DFT results

compound & symmetry & case & functional & remark & result \\
\hline
Mg2RhSi & P63/mmc & (10-10) surface, 10.8 Å film & HSE03 & doubtful & density of states within about 0.2 eV of the Fermi energy 0.340 states/eV per atom \\
CaYCu2Ga4 & Amm2, no. 38 & - & LDA & - & density of states within about 0.2 eV of the Fermi energy 0.331 states/eV per atom \\
UHg2 & P6/mmm & (11-20) surface, 10.1 Å film & HSE06 & - & density of states within about 0.2 eV of the Fermi energy 0.557 states/eV per atom; spin polarisation near the Fermi level -21.89 %; largest local spin magnetic moment μ_spin 2.751 μ_B \\
(100)-oriented CaPtPdGa2 surface & P4/nmm, no. 129 & slab thickness = 4.1 Å & PBEsol & - & density of states within about 0.2 eV of the Fermi energy 0.475 states/eV per atom \\
(0001)-oriented ruthenium surface & R-3m, no. 166 & slab thickness = 17.1 Å & r2SCAN & - & density of states within about 0.2 eV of the Fermi energy 0.967 states/eV per atom \\
(100)-oriented Sc5In2Al surface & I4/mmm, no. 139 & slab thickness = 6.7 Å & r2SCAN & - & density of states within about 0.2 eV of the Fermi energy 1.330 states/eV per atom \\
Y2Pt4InAl & - & thin (10-10)-oriented layer, ~8 Å thick, outermost Pt replaced by Co & r2SCAN & - & density of states within about 0.2 eV of the Fermi energy 0.470 states/eV per atom; spin polarisation near the Fermi level 13.87 %; largest local spin magnetic moment μ_spin 1.673 μ_B \\
TiAg2Al & - & thin (110)-oriented layer, ~8 Å thick, outermost Ti replaced by W & WC & doubtful & density of states within about 0.2 eV of the Fermi energy 0.818 states/eV per atom \\
Ti2Rh & I4/mmm & (110) surface, 4.3 Å film & PBEsol & - & density of states within about 0.2 eV of the Fermi energy 1.603 states/eV per atom \\
(11-20)-oriented Ti3AgTe6 surface & R-3, no. 148 & slab thickness = 13.1 Å & r2SCAN & - & density of states within about 0.2 eV of the Fermi energy 0.480 states/eV per atom \\
Heusler ScPd2In & Fm-3m & (110) surface, 9.2 Å film & PBEsol & - & density of states within about 0.2 eV of the Fermi energy 0.493 states/eV per atom \\
ZrPdSi & P-62m & - & MS1 & - & density of states within about 0.2 eV of the Fermi energy 0.408 states/eV per atom \\
FeB-type HfSi & Pnma & (001) surface, 5.2 Å film & r2SCAN & - & density of states within about 0.2 eV of the Fermi energy 0.859 states/eV per atom \\
(11-20)-oriented CoNiSn4 surface & R-3m, no. 166 & slab thickness = 6.5 Å & LDA & doubtful & density of states within about 0.2 eV of the Fermi energy 0.768 states/eV per atom \\
TaW2B4 & Immm & (100) surface, 7.7 Å film & HSE06 & - & density of states within about 0.2 eV of the Fermi energy 0.381 states/eV per atom \\
(110)-oriented Ti4MnRh3 surface & P4/mmm, no. 123 & slab thickness = 10.5 Å & mBEEF & - & density of states within about 0.2 eV of the Fermi energy 0.798 states/eV per atom \\